{"compound": "VCrB2", "space_group": "Amm2, orthorhombic", "system": "at 10 GPa", "method": "r²SCAN+rVV10", "volume per atom [A^3/atom]": 8.3}
{"compound": "Ti2N2O", "space_group": "Cmc21, orthorhombic", "method": "HSE06", "volume per atom [A^3/atom]": 16.2}
{"compound": "Cu2CdSnTe4", "space_group": "I-42m, tetragonal", "system": "+0.8% uniaxial strain along [001]", "method": "r²SCAN+rVV10", "volume per atom [A^3/atom]": 29.8}
{"compound": "WCu2", "space_group": "P6/mmm, hexagonal", "method": "r2SCAN", "volume per atom [A^3/atom]": 12.9}
{"compound": "Cu3BiSe4", "space_group": "I-42m, tetragonal", "method": "BEEF-vdW", "volume per atom [A^3/atom]": 24.8}
{"compound": "SnGe3S4", "space_group": "Pm", "system": "-2.4% biaxial strain in the (001) plane", "method": "r²SCAN+rVV10", "volume per atom [A^3/atom]": 21.1}
{"compound": "Sn3Si2Ge", "space_group": "Imm2, orthorhombic", "method": "PBEsol", "volume per atom [A^3/atom]": 27.3}
{"compound": "Rh3P3I4Cl2", "space_group": "Cm, monoclinic", "method": "HSE06+D3(BJ)", "volume per atom [A^3/atom]": 22.9}
{"compound": "Sc3SiN", "space_group": "P4/mbm, tetragonal", "method": "HSE06", "volume per atom [A^3/atom]": 16.2}
{"compound": "HfNbC2", "space_group": "Pmmn, orthorhombic", "method": "PBEsol", "volume per atom [A^3/atom]": 11.6}
{"compound": "ordered Ga0.75Al0.25Sb", "space_group": "Amm2, orthorhombic", "system": "+1.2% uniaxial strain along [001]", "method": "HSE06", "volume per atom [A^3/atom]": 29.2}
{"compound": "Mg2ZnCdO4", "space_group": "I-4", "method": "r2SCAN", "volume per atom [A^3/atom]": 12.8}